Calculated properties

[DFT-r2SCAN] Ba₂PuZrO₆ (space group Fm3̄m, cubic): total magnetic moment per atom = 0.00 Bohr magnetons per atom
[r²SCAN+U] ZnGe₂VO₆ (space group P2₁/c, monoclinic): total magnetic moment per atom = 0.00 Bohr magnetons per atom
[DFT-r2SCAN] V₂Co₂Zn (space group P4/mbm, tetragonal): total magnetic moment per atom = 0.00 Bohr magnetons per atom
[DFT-r2SCAN] Rb3NaOs2O8 (space group P-3m1): total magnetic moment per atom = 0.00 Bohr magnetons per atom
[r²SCAN+U] Li₇Co₅O₁₂ (space group P1̄, triclinic): total magnetic moment per atom = 0.00 Bohr magnetons per atom
[r²SCAN+U] Fe2Ti3V(PO4)6 (space group P1): total magnetic moment per atom = 0.14 Bohr magnetons per atom
[r²SCAN+U] MnRhO4 (space group I41md): total magnetic moment per atom = 0.33 Bohr magnetons per atom
[DFT-r2SCAN] BeMnGa₄Se₈ (space group P4̄, tetragonal): total magnetic moment per atom = 0.00 Bohr magnetons per atom
[r²SCAN+rVV10] C₁₆H₁₂CuN₄O₄ (space group C2/c, monoclinic): total magnetic moment per atom = 0.03 Bohr magnetons per atom
[DFT-r2SCAN] NbV₆Sn₆ (space group P6/mmm, hexagonal): total magnetic moment per atom = 0.08 Bohr magnetons per atom
[r²SCAN+rVV10] K₃CrS₄ (space group Fmm2, orthorhombic): total magnetic moment per atom = 0.12 Bohr magnetons per atom
[r²SCAN+rVV10] RbAuPaSe₃ (space group Cmcm, orthorhombic): total magnetic moment per atom = 0.00 Bohr magnetons per atom